DFT results

## monoclinic HfO2 (P21/c), Sn on Hf's site next to Zr on Hf's site, charge -1, spin 1/2, about C1 symmetry, nucleus: Sn with 6 O at 2.07 to 2.36 Å, part of the defect and with the most spin
HSE06 results
remark: this charge is never the stable one
net spin on the atom (in its Voronoi cell): 0.410 electrons
net s spin on the atom (in its PAW sphere): 0.530 electrons
net p spin on the atom (in its PAW sphere): 0.042 electrons
net d spin on the atom (in its PAW sphere): -0.003 electrons
net f spin on the atom (in its PAW sphere): 0.002 electrons

## 3C-SiC (No. 216), Mg at the Si position (MgSi), 3C polytype, charge +1, spin 3/2, about Td symmetry, nucleus: Si with 4 C at 1.86 to 1.89 Å, 1.86 Å from the atom with the most spin, mean of 12 alike
PBEsol on HSE06 geometries results
net spin on the atom (in its Voronoi cell): 0.009 electrons

## ZrHfO4 (No. 7), C at the O position next to Sr at the Hf position (CO–SrHf), polar orthorhombic phase, Hf and Zr in alternate (001) planes, charge -1, spin 1/2, on the O site with 2 Hf and 1 Zr at a mean 2.11 Å, about C1 symmetry, nucleus: Hf with 7 O at 1.99 to 2.60 Å and 1 C at 2.17 Å, 2.17 Å from the atom with the most spin
PBEsol on HSE06 geometries results
net spin on the atom (in its Voronoi cell): 0.021 electrons